First-principles data

Formula, Symmetry, Theory, Remark, Photon energy at which the direct absorption coefficient reaches 1 μm⁻¹ [eV], Theoretical absorption onset energy minus bandgap [eV], Photon energy at which the direct absorption coefficient reaches 10 μm⁻¹ [eV], Direct optical absorption coefficient α at λ = 589 nm [per μm], Ideal solar cell efficiency for a 0.5 μm thick absorber with direct absorption only [%]
CsGdSeS, P-6m2, r²SCAN+rVV10 shifted to the HSE06 gap, -, 3.28, 0.49, 3.47, 0.00, 3.2
monoclinic Tc(SeO₃)₂, P2₁/c, r²SCAN shifted to the HSE06 gap, -, 3.19, 0.15, 3.74, 0.00, 2.9
monoclinic RbRh(SO₄)₂, C2/m, r²SCAN shifted to the HSE06 gap, -, 3.89, 0.45, 5.14, 0.00, 0.1
monoclinic Ho(IO₃)₃, P2₁/c, r²SCAN shifted to the HSE06 gap, 4f levels left out, 5.14, 0.09, 5.27, 0.00, 0.0
monoclinic LiUBrF₄, C2/m, r²SCAN+U shifted to the HSE06 gap, -, 3.25, 0.00, 5.02, 0.00, 0.9
Mg3ZnV8O16, C2, r²SCAN+U shifted to the HSE06 gap, -, 2.91, 0.12, 2.96, 0.00, 5.0
rhombohedral RaAl₂Sb₂O₇, R32, r²SCAN shifted to the HSE06 gap, -, 4.79, 0.28, 4.80, 0.00, 0.0
Pb2MnO2Cl2, C2/m, r²SCAN+U+rVV10 shifted to the HSE06 gap, -, 3.13, 0.28, 4.26, 0.00, 3.0
monoclinic K₅NaCl₆, C2/m, r²SCAN+rVV10 shifted to the HSE06 gap, -, 6.54, 0.02, 7.24, 0.00, 0.0
triclinic CH₄O₇P₂Pu, P-1, r²SCAN+rVV10 shifted to the HSE06 gap, -, 3.32, 0.04, 4.58, 0.00, 2.0
C8H12CuN4O6V2, P21/c, r²SCAN+rVV10 shifted to the HSE06 gap, -, 3.93, 0.84, 4.43, 0.00, 1.0
triclinic CsPaH₂Cl₈, P-1, r²SCAN+rVV10 shifted to the HSE06 gap, -, 4.52, 0.27, 4.61, 0.00, 0.0
hexagonal CsLiMoO₄, P6₃, r²SCAN shifted to the HSE06 gap, -, 6.09, 0.00, 6.10, 0.00, 0.0
rhombohedral YI₃, R-3, r²SCAN+rVV10 shifted to the HSE06 gap, -, 3.97, 0.30, 4.11, 0.00, 0.0
monoclinic KNa₂GaI₄, P2/m, r²SCAN+rVV10 shifted to the HSE06 gap, -, 3.76, 0.12, 4.11, 0.00, 0.4
MnF4, Pnma, r²SCAN+U+rVV10 shifted to the HSE06 gap, -, 3.87, 0.34, 5.40, 0.00, 0.6